* reaction Sc(N(CH3)2)2* → Sc(N(CH3)2)* + N(CH3)2* on Al/Sc-terminated Al3Sc(111): rev-vdW-DF2 TS Sc···N distance (bond cleavage) 4.30 angstrom, absolute value of the transition-state imaginary frequency, frozen slab 33 cm^-1, net Bader charge of the adsorbate at the transition state -0.11 e, ZPE(TS) − ZPE(reactant state) -0.01 eV
* reaction Sc(CH3NC(CH3)NCH2)(Me-amd)2* → Sc(Me-amd)2* + CH3NC(CH3)NCH2* on Sc/Si-terminated ScSi(010) (axes c < a < b), Me-amd: N,N'-dimethylacetamidinate: rev-vdW-DF2 TS Sc···N distance (bond cleavage) 3.22 angstrom, absolute value of the transition-state imaginary frequency, frozen slab 63 cm^-1, net Bader charge of the adsorbate at the transition state -1.95 e, ZPE(TS) − ZPE(reactant state) -0.08 eV